Ru2TiSi (Fm-3m) / r²SCAN / ρ 8.73 g/cm^3 / atomisation energy per atom 6.45 eV atom⁻¹
Li₂TlBr₅ (Cm) / HSE06 / calculated smallest direct band-gap energy Eg,dir 2.62 eV / calculated Eg^SOC 2.48 eV
La₂O (P4/mmm) / r2SCAN+rVV10 / ρ 7.16 g/cm^3 / E_compound − E_competing phases 30 meV atom⁻¹ / atomisation energy per atom 5.83 eV atom⁻¹ / DOS(EF) 0.97 per eV per atom
Nb₃Se₂ (I4/mmm), scheme: MBD-FI, parts: layers / the tool for HSE06 with many-body dispersion / HSE06 exfoliation energy without dispersion correction -0.9 meV/Å²
Zr₂CuSb₃ (001) (P4̄m2) / RPBE / ΔE_H (RPBE) -0.07 eV / OH adsorption energy using the revised PBE functional of Hammer, Hansen and Nørskov 0.20 eV / ΔE(*H) − ΔE(*OH) (GGA-RPBE) -0.26 eV
Al₂SiTe (I4̄2d) / HSEsol / ΔHf -0.19 eV atom⁻¹
ZnInAsSe (I2₁2₁2₁) / HSE06 / calculated smallest direct band-gap energy Eg,dir 1.10 eV / calculated Eg^SOC 1.02 eV
BiSbTe₃ (R3m) / r2SCAN+D4 / bulk modulus 27 GPa
Magnéli phase Ti₉O₁₇ (1̄11), slab: large / RPBE / CO adsorption energy using the revised PBE functional of Hammer, Hansen and Nørskov -0.276 eV
Cd₃Zn₂Se₄S (Imm2) / r²SCAN / clamped-ion permittivity ε∞ computed with the r2SCAN functional 6.29
Ag₂HgGeTeSe₃ (Cm) / HSE06 with spin-orbit coupling / Eg^dir − Eg (HSE06+SOC) 0.00 eV
SrGe2 (P-3m1), (01-11) surface / r²SCAN / work function 3.72 eV
CaAg₂Se₂ (101̄1) (P3̄m1) / DD-RSH-CAM, as a correction to r2SCAN+rVV10 / ionization energy (IE) calculated with the DD-RSH-CAM hybrid functional 5.50 eV / EA (DD-RSH-CAM) 3.64 eV
LiCu6Au12 (R-3) / r²SCAN / magnetization M 0.00 μB per atom
Mg₈Sc₁₅AlO₃₂ (R3̄m) / PBE0 / calculated electronic band gap 6.57 eV
CaV₃O₅ (Cmcm), start: r²SCAN / DFT (r2SCAN) / band gap of the r2SCAN starting point for G0W0 0.16 eV
TaV₂C₂ (R3̄m), Nᵢ defect / r²SCAN / N binding energy (one added atom) 1.13 eV / ΔV on adding one N atom 3.0 Å³ / net cell magnetic moment change ΔM for one added N atom 0.00 μ_B
HfCo₃ (111) (Pm3̄m) / r²SCAN (remark: on (111), N next to Hf, H to Co and Hf) / DFT-r2SCAN reaction barrier for NH₃ dissociation from the adsorbed molecular precursor 0.71 eV / r2SCAN transition-state energy for NH₃ dissociation -0.449 eV
HfZr₄N₅ (I4/m) / r²SCAN / surface energy γ of the lowest-energy face in its most stable termination at the nitrogen-rich limit 1.56 J/m2
cobaltite (CoAsS), (010) facet / RPBE / ΔE_O (RPBE) 1.73 eV / CO adsorption energy using the revised PBE functional of Hammer, Hansen and Nørskov -1.13 eV / ΔE(*O) − ΔE(*CO) (GGA-RPBE) 2.87 eV
K2LiAlP2 (Ibam) / r2SCAN+rVV10 / ρ 2.13 g/cm^3 / E_compound − E_competing phases -81 meV atom⁻¹ / atomisation energy per atom 3.18 eV atom⁻¹
Ti2Si (I4/mcm), (101) surface / PBEsol / surface energy 2.35 J/m2
Ga₂SeS₅ (P1) / HSE06 / calculated electronic band gap 1.96 eV
Ti₈CN₇ (Fm3̄m), isolated As impurity / r²SCAN / ΔH_sol(As) 2.98 eV / ΔH_sol(As) at saturation 4.13 eV / ΔV per As atom 14.5 Å³
Mg3FeAl9Si5 (P-62m), (10-10) surface, no spin / r²SCAN / surface energy 1.00 J/m2
CaGe₂B₂O₈ (Pnma) / r²SCAN / magnetization M 0.00 μB per atom
K₂CdO₂ (Pbcn) / DD-RSH-CAM with spin-orbit coupling / calculated electronic band gap 4.33 eV
ScRuGe (P6̄2m) / r2SCAN+rVV10 / magnetization M 0.00 μB per atom
IrMoSb4C6O6F26 (P1) / HSE06 / calculated electronic band gap 2.26 eV
CsAuZn₂ (0001) (R3m) / RPBE (remark: relaxed again to a c axis 6% longer than its try's) / ΔE_H (RPBE) 0.202 eV
HfSe (202̄1) (P6̄m2) / r2SCAN+rVV10 / surface energy 1.87 J/m2
CaLaAl3O7 (P21), (10-2) surface / r²SCAN / surface energy 1.29 J/m2